{"formula": "H2O adsorbed on bare ZrN(100)", "case": "coverage 0.73 per nm², intact", "xc": "RPBE", "remark": "the same calculation in r2SCAN+rVV10 missed its lab check; the program warned about an electronic state", "adsorption energy (negative if bound) [eV]": -0.33}
{"formula": "Cr(acac)3 adsorbed on α-cristobalite SiO2(101) with 4.9 single silanols per nm²", "case": "molecular adsorption, coverage 0.61 nm⁻²", "xc": "r²SCAN+rVV10", "remark": "this method missed its lab check", "adsorption energy (negative if bound) [eV]": -1.49}
{"formula": "BMe3 adsorbed on bare anatase TiO2(101)", "case": "molecular adsorption, coverage 0.86 nm⁻²", "xc": "r²SCAN+rVV10", "remark": "not checked against measurements", "adsorption energy (negative if bound) [eV]": -0.64}
{"formula": "cyclo[C(CH2CH3)CH2CH2CH2CH]* on Al/Co-terminated CoAl(110)", "xc": "RPBE//rev-vdW-DF2", "remark": "the same calculation in rev-vdW-DF2 missed its lab check", "adsorption energy E_ads (negative = bound) [eV]": 0.40, "formation energy relative to CH4(g) and H2(g) [eV]": 7.20}
{"formula": "CO2 adsorbed on bare MgO(100)", "case": "coverage 0.71 per nm², intact", "xc": "ωB97M-V//r²SCAN+rVV10", "adsorption energy (negative if bound) [eV]": -0.75}
{"formula": "AlCl3 adsorbed on Pt(111), with a quarter layer of O in fcc hollows (2×2)", "case": "coverage 0.94 per nm², intact", "xc": "r²SCAN+rVV10", "remark": "not checked against measurements; counts from the monomer, though the vapour can be largely dimers", "adsorption energy (negative if bound) [eV]": -2.09}
{"formula": "CuCl(ads) on θ-CuAl2(001) (Al-term., 8.2 Cl/nm² preadsorbed)", "case": "surface cell area 1.46 nm²", "xc": "RPBE//rev-vdW-DF2", "remark": "the same calculation in rev-vdW-DF2 missed its lab check on clean surfaces; the surface itself rearranges; an adsorbed state may be short-lived; it may split as it lands", "adsorption energy E_ads (negative = bound) [eV]": -0.77, "change in adsorption energy relative to the clean surface (positive = weaker binding) [eV]": 1.96}
{"formula": "atomic Cl adsorbed on Ru(0001) precovered with 23.6 B per nm²", "case": "1.02 nm² cell", "xc": "RPBE//rev-vdW-DF2", "remark": "the same calculation in rev-vdW-DF2 missed its lab check on clean surfaces; the surface itself rearranges; the layer has a lower arrangement that the search missed; the search may have missed a lower arrangement of the layer", "adsorption energy E_ads (negative = bound) [eV]": -3.06, "change in adsorption energy relative to the clean surface (positive = weaker binding) [eV]": 0.33}
{"formula": "HCl adsorbate on a hydroxylated monoclinic ZrO2(001) surface with a bridging OH coverage of 7.5 per nm²", "case": "molecular adsorption, coverage 0.93 nm⁻²", "xc": "HSE06-D3//r²SCAN+rVV10", "remark": "not checked against measurements; at best metastable, as a reacted form is lower in r2SCAN+rVV10", "adsorption energy (negative if bound) [eV]": -0.40}
{"formula": "acetylacetone (enol) adsorbed on bare Si(100), with buckled dimers (p(2×2))", "case": "molecular adsorption, coverage 0.85 nm⁻²", "xc": "rev-vdW-DF2//r²SCAN+rVV10", "remark": "the same calculation in r2SCAN+rVV10 missed its lab check; at best metastable, as a reacted form is lower in r2SCAN+rVV10", "adsorption energy (negative if bound) [eV]": -2.24}
{"formula": "CH3CH2CH2CH3 adsorbed on Si-terminated Mo3Si(110)", "xc": "optB88-vdW//rev-vdW-DF2", "remark": "the same calculation in rev-vdW-DF2 missed its lab check", "adsorption energy E_ads (negative = bound) [eV]": -0.50, "formation energy relative to CH4(g) and H2(g) [eV]": 1.46}
{"formula": "H2O2* on Rh(111)", "xc": "RPBE//rev-vdW-DF2", "remark": "the same calculation in rev-vdW-DF2 missed its lab check; some starts fell apart, so it may be short-lived", "adsorption energy E_ads (negative = bound) [eV]": -0.07, "formation energy relative to H2O(g) and H2(g) [eV]": 3.42}
{"formula": "bis(N,N'-diisopropylacetamidinato)manganese adsorbed on bare Cu(111)", "case": "coverage 0.67 per nm², intact", "xc": "vdW-DF2", "remark": "the same calculation in r2SCAN+rVV10 missed its lab check; partly dissociated, with a bond stretched by over 18%", "adsorption energy (negative if bound) [eV]": -0.65}
{"formula": "ring-closed CH(CH2CH3)CH2CH2CH2CH2 adsorbed on the silicon-terminated (111) face of NiSi2", "xc": "RPBE//rev-vdW-DF2", "remark": "the same calculation in rev-vdW-DF2 missed its lab check", "adsorption energy E_ads (negative = bound) [eV]": 0.28, "formation energy relative to CH4(g) and H2(g) [eV]": 5.94}
{"formula": "atomic H adsorbed on fluorinated bixbyite Y2O3(111), with 9.3 F per nm²", "case": "surface coverage 0.52 /nm²", "xc": "RPBE-D3//r²SCAN+rVV10", "remark": "not checked against measurements; a self-trapped state could be lower; the gap nearly closes, so it's sensitive to the cell and method; one of several forms of this termination", "adsorption energy (negative if bound) [eV]": -0.76, "adsorption energy with respect to 1/2 H2(g) [eV]": 1.53}
{"formula": "TiCl4 adsorbate on chlorinated P2_1/c HfO2(-111), 2.3 terminal and 6.9 bridging Cl nm⁻²", "case": "molecular adsorption, coverage 0.76 nm⁻²", "xc": "RPBE-D3//r²SCAN+rVV10", "remark": "not checked against measurements", "adsorption energy (negative if bound) [eV]": -0.39}